hydrogen interstitial near the heterointerface of an amorphous Y<sub>2</sub>O<sub>3</sub> film on amorphous SiO<sub>2</sub>, site in a-Y<sub>2</sub>O<sub>3</sub> at 3.8 Å from interface no. 1, bound to 1 O in the +2 state and to 3 Y in the -1 state
functional: r2SCAN meta-GGA
remark: one site in one model; a metastable level in HSE06; the glass itself may hold the carrier; includes a wider rearrangement of the stack; the H stays a proton, with its electrons on the stack's own atoms; not converged with the cell's size; the same calculation in HSE06 missed its lab check
transition level above valence band of amorphous Y2O3 (+1/0): 3.40 eV